Computed values

Formula; Symmetry; Method; Colour parameter L*; CIELAB a* (+ red, − green); CIELAB b* (+ yellow, − blue); CIELAB chroma C*
Nb6Zn7; R-3m; DFT-r2SCAN; 80; 0.00; 5; 5
Rh2CuSi; P4/mmm; DFT-r2SCAN; 77; 1; 0.00; 2